DFT results

HSE12 gives a neutral C vacancy (site 6 of 6) in Ta3NbV2C6 (P3m1) (48-atom cell) a near-Fermi-level density of states (DOS, window half-width ≈ 0.4 eV) of 0.266 states/eV per atom.